DFT results

crystal & space group & system & method & remark & highest Γ-point phonon frequency [cm^-1] \\
\hline
AlGe$_{2}$Zr$_{6}$ & P$\bar{6}$2m & - & DFT (PBEsol) & without LO-TO splitting & 391 \\
AgBiS$_{2}$ & P$\bar{4}$m2 & with the lattice vectors of AgInS$_{2}$ & DFT (r2SCAN) & without LO-TO splitting & 312 \\
Ga4Te3Se & Pm & +1.5% shear strain between [100] and [010] & rVV10 & without LO-TO splitting & 267 \\
MgPb$_{2}$SnTe$_{4}$ & R3m & (11$\bar{2}$0)-plane biaxial strain: +1% & DFT (r2SCAN) & without LO-TO splitting & 198 \\